According to r2SCAN+rVV10//rev-vdW-DF2, the reaction CoCp(CO)2* → Co(cyclo[CCHCHCHCH])(CO)2* + H* on Si-terminated CoSi2(111) precovered with 6.1 I per nm² (1.49 nm² cell) (remark: the same calculation in rev-vdW-DF2 missed its lab check on clean surfaces' barriers; the layer rearranges into a higher form than its reference, and a lower one may exist; the search may have missed a lower arrangement of the layer) has an activation energy (E_a) relative to the adsorbed reactant state of 1.62 eV and a saddle-point energy with respect to the gaseous reactant of 1.03 eV. According to rev-vdW-DF2, the reaction CHCCH* → CHC* + CH* on Rh(100) (remark: this method missed its lab check) has an activation energy (E_a) relative to the adsorbed reactant state of 0.86 eV. At the rev-vdW-DF2 level, SiCl₂F₂* → SiClF₂* + Cl* on the Ni/Si-terminated NiSi(010) surface (lattice parameters b < a < c) (remark: this method missed its lab check) shows an activation energy (E_a) relative to the adsorbed reactant state of 0.42 eV and a saddle-point energy with respect to the gaseous reactant of 0.10 eV. At the r2SCAN+rVV10//rev-vdW-DF2 level, the reaction Ti(CH3)2Cp2* → Ti(CH2)(CH3)Cp2* + H* on Si-terminated C54-TiSi2(111) precovered with 13.2 H per nm² (surface cell area 1.82 nm²) (remark: the same calculation in rev-vdW-DF2 missed its lab check on clean surfaces' barriers; the surface itself rearranges; the layer rearranges into a lower form than its reference; the layer has a lower arrangement that the search missed; the barrier may be too high, as the path starts above the reactants' lowest state; counts from the reactant's rearranged layer; the top may be too high, as its layer is in a higher form than the reactant's; the search may have missed a lower arrangement of the layer; may include a further rebuilding of the surface; only an estimate, as no saddle converged) shows an activation energy (E_a) relative to the adsorbed reactant state of 2.13 eV. According to optB88-vdW//rev-vdW-DF2, the reaction Mo(PhEt)2* → Mo(cyclo[C(CHCH3)CHCHCHCHCH])(PhEt)* + H* on Mo(321) precovered with 7.8 O per nm² (1.67 nm² cell, PhEt: ethylbenzene) (remark: the same calculation in rev-vdW-DF2 missed its lab check on clean surfaces' barriers; a pose with a barely broken bond is lower; an adsorbate's ring lies on the surface, and has nearly left its metal; an adsorbed state may be short-lived) has an activation energy (E_a) relative to the adsorbed reactant state of 0.59 eV. According to rev-vdW-DF2, the reaction SiBrCl* → SiCl* + Br* on Si-terminated Mo5Si3(110) (remark: this method missed its lab check) has an activation energy (E_a) relative to the adsorbed reactant state of 0.57 eV. According to r2SCAN+rVV10//rev-vdW-DF2, the reaction ZnF* → Zn* + F* on Pt(111) (remark: the same calculation in rev-vdW-DF2 missed its lab check) has an activation energy (E_a) relative to the adsorbed reactant state of 1.33 eV. According to rev-vdW-DF2, the reaction Si3H8* → SiH3SiH2SiH2* + H* on Si-terminated IrSi(011) (axes b < a < c) precovered with 4.4 PF3 per nm² (surface cell area 1.57 nm²) (remark: this method missed its lab check on clean surfaces' barriers) has an activation energy (E_a) relative to the adsorbed reactant state of 0.97 eV, an activation energy of the reverse reaction from the separately adsorbed products of 1.72 eV and a saddle-point energy with respect to the gaseous reactant of 0.58 eV. According to RPBE//rev-vdW-DF2, dissociation of adsorbed AlH₂ into AlH* and H* on Al-terminated NiAl(100) has an activation energy (E_a) relative to the adsorbed reactant state of 0.41 eV. At the optB88-vdW//rev-vdW-DF2 level, the reaction CH3OH* → CH3O* + H* on Ru(10-15) precovered with 2.2 tmm per nm² (1.35 nm² cell, tmm: trimethylenemethane) (remark: the same calculation in rev-vdW-DF2 missed its lab check on clean surfaces' barriers; the layer rearranges into a lower form than its reference; the layer has a lower arrangement that the search missed; counts from the reactant's rearranged layer; the top may be too high, as its layer is in a higher form than the reactant's; the search may have missed a lower arrangement of the layer) shows an activation energy (E_a) relative to the adsorbed reactant state of 0.47 eV and an activation energy of the reverse reaction from the separately adsorbed products of 1.36 eV. According to optB88-vdW//rev-vdW-DF2, CH₂C(C)OH(a) → CHC(C)OH(a) + H(a) on the Ir(100) facet (remark: the same calculation in rev-vdW-DF2 missed its lab check) has an activation energy (E_a) relative to the adsorbed reactant state of 0.56 eV. At the r2SCAN+rVV10//rev-vdW-DF2 level, CH₃F* → CH₃* + F* on the Al-terminated D0₂₃ ZrAl₃(110) surface (remark: the same calculation in rev-vdW-DF2 missed its lab check) shows an activation energy (E_a) relative to the adsorbed reactant state of 0.51 eV and a saddle-point energy with respect to the gaseous reactant of 0.17 eV. At the rev-vdW-DF2 level, the reaction Al(CH3CH(CH2)CH3)(acac)* → Al(CH3CH(CH2)CH3)* + acac* on Al-terminated Ni2Al3(10-11) (acac: acetylacetonate) (remark: this method missed its lab check) shows an activation energy (E_a) relative to the adsorbed reactant state of 1.34 eV. According to optB88-vdW//rev-vdW-DF2, Si₂Cl₆(ads) → 2 SiCl₃(ads) on NiSi₂(111) (Si-terminated) with a preadsorbed Ni coverage of 15.6 nm⁻² (surface cell area 1.15 nm²) (remark: the same calculation in rev-vdW-DF2 missed its lab check on clean surfaces' barriers; only an estimate, as no saddle converged; further bonds break past the saddle) has an activation energy (E_a) relative to the adsorbed reactant state of 0.26 eV, an activation energy of the reverse reaction from the separately adsorbed products of 2.61 eV and a saddle-point energy with respect to the gaseous reactant of -0.83 eV. According to r2SCAN+rVV10//rev-vdW-DF2, the reaction SiH3Cl* → SiH2Cl* + H* on Si-terminated MnP-type RhSi(011) (axes b < a < c) precovered with 10.1 F per nm² (1.58 nm² cell) (remark: the same calculation in rev-vdW-DF2 missed its lab check on clean surfaces' barriers; the surface itself rearranges; the layer rearranges into a lower form than its reference; an adsorbed state may be short-lived; the layer has a lower arrangement that the search missed; the saddle has no imaginary mode on a rigid slab; counts from the reactant's rearranged layer; may include a further rebuilding of the surface; the saddle is mainly another motion than the bond's breaking) has an activation energy (E_a) relative to the adsorbed reactant state of 0.05 eV. According to rev-vdW-DF2, the TaCl* → Ta* + Cl* step on Si-terminated TaSi₂(101̄2) carrying a preadsorbed chlorine density of 5.2 per nm² (surface cell area 1.53 nm²) (remark: this method missed its lab check on clean surfaces' barriers; the layer rearranges into a higher form than its reference, and a lower one may exist; the barrier may be too high, as the path starts above the reactants' lowest state; the saddle has no imaginary mode on a rigid slab; the surface itself rearranges; the barrier may be too low, as DFT didn't follow the whole path) has an activation energy (E_a) relative to the adsorbed reactant state of 3.44 eV.